Si$_3$Ge$_2$Sn(010) surface (Imm2, orthorhombic), 8.1 Å slab, dangling bonds saturated with H by HSE06@PBE → ionization energy 4.76 eV